Computed values

Crystal & Space group & System & Method & Remark & Magnetization M [μB per atom] \\
\hline
Ti3VS3Se5 & P3m1 & - & r2SCAN+D3(BJ) & - & 0.09 \\
MnFe5PtCo & Amm2, orthorhombic & P = 7.5 GPa & TASK & - & 2.47 \\
CoNiCu3 & Imm2 & - & r2SCAN+rVV10 & - & 0.48 \\
FeRhNi4 & Amm2, orthorhombic & (001) plane strained biaxially by +1% & BEEF-vdW & - & 1.05 \\
FePt4Ni4 & I4/mmm & - & DFT (PBEsol) & - & 0.78 \\
Rb2LiCrI6 & P-3m1, trigonal & (0001) plane strained biaxially by -2.25% & r2SCAN meta-GGA & - & 0.30 \\
BaCeCo2O6 & P4/mmm, tetragonal & P = 6 GPa & r2SCAN meta-GGA & - & 0.00 \\
CrCu2 & I4/mmm, tetragonal & - & HSE06 hybrid DFT & - & 0.00 \\
Heusler TiFe2Ga & - & - & LDA (VWN) & - & 0.22 \\
LuFeNS & P4/mmm, tetragonal & - & rSCAN & not the ground state & 0.98 \\
PuAl3 & Pm-3m & - & r2SCAN meta-GGA & not the ground state & 1.36 \\
LaTiAl2O6 & P-3m1, trigonal & lattice fixed to that of LaLuAl2O6 & HSE06 hybrid DFT & - & 0.10 \\
Co2Pt5Ni3 & C2/m, monoclinic & (001) plane strained biaxially by +1.6% & DFT (PBEsol) & - & 0.78 \\
HfFePd6 & P4/mmm & on the lattice of HfTiPd6 & HSE03 & - & 0.56 \\
Li3UO4 & I4/mmm, tetragonal & - & PBEsol+U+SOC & - & 0.10 \\
Mn3CoNi4 & P4/mmm, tetragonal & (001) plane strained biaxially by +3% & WC & - & 1.18 \\
VPbO2 & R-3m, rhombohedral & - & HSE06 hybrid DFT & - & 0.49 \\
MgCr5S8 & F-43m & - & HSEsol & - & 1.14 \\
WIr2Co & Amm2, orthorhombic & - & HSE12s & - & 0.60 \\
Na2Fe2OSe2 & I4/mmm & spins parallel & DFT-LDA & - & 0.72 \\
Ba2CrNbO6 & Fm-3m, cubic & - & WC & not the ground state & 0.30 \\
La2NiGaO6 & C2/m, monoclinic & AFM, alternating (001) planes & r2SCAN meta-GGA & - & 0.00 \\
HfZrVS6 & Cm, monoclinic & AFM, alternating (001) planes & r2SCAN+D3(BJ) & - & 0.00 \\
CoPtAgCu & Pmm2, orthorhombic & lattice fixed to that of CoNiAgCu & rMS-RPBEl & - & 0.50 \\